CaSnN2 (#122); the relaxation of a second structure type (r2SCAN+rVV10); computed change of the functional's gap to the α-NaFeO2-type form: 0.53 eV; change of volume to the α-NaFeO2-type form: -16.5 %
LiGaO2 (I-42d); the relaxation of a second structure type (r2SCAN+rVV10); computed change of the functional's gap to the α-NaFeO2-type form: 0.98 eV; change of volume to the α-NaFeO2-type form: -17.8 %